Calculated properties

formula & symmetry & case & functional & remark & result \\
\hline
LuIrSn & P-62m & - & hybrid DFT (HSE06) & - & density of states N(E) averaged over approximately EF ± 0.2 eV 0.454 states/eV per atom \\
Ge2 Mo1 Si4 W2 & I4mm & (110) face, film thickness 9.1 Å & DFT (r2SCAN) & - & density of states N(E) averaged over approximately EF ± 0.2 eV 0.496 states/eV per atom \\
Ca2ScPd3 & - & (101) film, about 10 Å thick (on the ordered crystal's own axes), with Sr for the outermost Ca & MVS & - & density of states N(E) averaged over approximately EF ± 0.2 eV 0.604 states/eV per atom \\
Cu5 Ni1 Pt2 & R3m & (11-20) face, film thickness 5.3 Å & optB88-vdW & - & density of states N(E) averaged over approximately EF ± 0.2 eV 0.770 states/eV per atom; spin polarization near the Fermi level -54.97 %; largest local magnetic moment (spin contribution) 0.738 Bohr magnetons \\
SrLa2Cu6 & - & (10-10) film, about 13 Å thick ({11-20} on the underlying hexagonal axes), with Li for the outermost Cu & DFT (r2SCAN) & - & density of states N(E) averaged over approximately EF ± 0.2 eV 0.693 states/eV per atom; spin polarization near the Fermi level 5.25 %; largest local magnetic moment (spin contribution) 0.189 Bohr magnetons \\
Nb3 Ta10 & P-1 & (010) face, film thickness 10.8 Å & hybrid DFT (HSE06) & - & density of states N(E) averaged over approximately EF ± 0.2 eV 0.957 states/eV per atom \\
Ga5 Ru6 Ta1 & Cmmm & (010) face, film thickness 19.2 Å & DFT (r2SCAN) & - & density of states N(E) averaged over approximately EF ± 0.2 eV 0.691 states/eV per atom \\
Cu2 Pt3 & P-3m1 & - & HISS & - & density of states N(E) averaged over approximately EF ± 0.2 eV 0.414 states/eV per atom \\
Sn1 Te3 & P4/mmm & - & DFT (r2SCAN) & - & density of states N(E) averaged over approximately EF ± 0.2 eV 0.466 states/eV per atom \\
Ag2 Mg1 Sr1 Zn2 & P-3m1 & (11-20) face, film thickness 6.8 Å & DFT (r2SCAN) & doubtful & density of states N(E) averaged over approximately EF ± 0.2 eV 0.572 states/eV per atom \\
Pd2 Sc1 Y1 & P4/mmm & (110) face, film thickness 9.5 Å & hybrid DFT (HSE06) & doubtful & density of states N(E) averaged over approximately EF ± 0.2 eV 0.452 states/eV per atom \\
Se5 Si1 Y5 & C2/m & (100) face, film thickness 12.1 Å & HSE12 & - & density of states N(E) averaged over approximately EF ± 0.2 eV 0.223 states/eV per atom \\